Simulation summary

ZnCoTe2 in Pmmm / MACE-MPA-0 (machine-learned potential) / energy of formation: 0.07 eV/atom
WMoO6 in P4212 / DFT (LDA) (remark: doubtful: it includes the strain energy of another functional's geometry) / energy of formation: -2.40 eV/atom
Ti2ZrMoSi4 in Pm / DFT (r2SCAN) (remark: doubtful: it includes the strain energy of another functional's geometry) / energy of formation: -0.66 eV/atom
Zn6S5Se in P3m1 / DFT-PBE (remark: doubtful: it includes the strain energy of another functional's geometry) / energy of formation: -0.70 eV/atom
ordered In0.5Al0.5P0.5Sb0.5 in P3m1 / DFT-PBEsol / energy of formation: -0.18 eV/atom
PdCo3Ge4 in Pm / LAK (remark: doubtful: it includes the strain energy of another functional's geometry) / energy of formation: 0.05 eV/atom
HfNiSi2 in Pmm2 / PET-OMat-S (machine-learned potential) / energy of formation: -0.43 eV/atom
TiTaFe2 in Fm-3m / DFT-PBEsol / energy of formation: -0.33 eV/atom